## amorphous InGaZnO4 quenched at 270 K/ps, H atom (of a hydroxyl; nearest O at 0.979 and 2.11 Å; its O has Zn at 2.04 Å (which has 4 O), Zn at 2.08 Å (4 O), Ga at 2.17 Å (3 O)) at interstitial H (charge -1; as a hydroxyl; nearest metals Zn at 2.4 Å, Zn at 2.5 Å, Ga at 2.5 Å, Zn at 2.9 Å and Zn at 3.1 Å)
HSE06 on r2SCAN geometries results
remark: such values missed their lab check, which had only other elements; a learned potential made the glass; metals trap two of the electrons, and in HSE06 such forms are almost never as stable as charge +1
quadrupole coupling C_Q of ²H: 0.256 MHz
field-gradient asymmetry η: 0.06